Computed values

formula & symmetry & method & result & experiment \\
\hline
BeInGaTe4 & I-4 & r2SCAN+rVV10 & density 5.55 g/cm³; cohesive energy 3.22 eV/atom & - \\
LiBO2 (lithium metaborate) & Pna21 & r2SCAN & density 2.88 g/cm³; energy above competing phases -27 meV/atom; cohesive energy 5.93 eV/atom & LiBO2 (P21/c): density 2.18 g/cm³ \\
PdF4 (palladium tetrafluoride) & I41md & r2SCAN & density 4.80 g/cm³; energy above competing phases -104 meV/atom; cohesive energy 2.89 eV/atom & - \\
Cs2SbBr6 & Fm-3m & vdW-DF-cx & density 4.60 g/cm³; energy above competing phases -17 meV/atom; states at Fermi level 0.39 per eV per atom & - \\
LuPtSn & F-43m & r2SCAN+rVV10 & density 11.84 g/cm³; energy above competing phases 36 meV/atom; cohesive energy 5.84 eV/atom; states at Fermi level 0.82 per eV per atom & - \\
La2RuI2 & R-3m & optB86b-vdW & density 6.15 g/cm³; energy above competing phases 159 meV/atom & - \\
NbSiAs & Cmcm & PBE & density 6.11 g/cm³; energy above competing phases 179 meV/atom; cohesive energy 5.26 eV/atom; states at Fermi level 0.41 per eV per atom & - \\
Ba2OTe & R-3m & r2SCAN & density 5.62 g/cm³; cohesive energy 4.51 eV/atom & - \\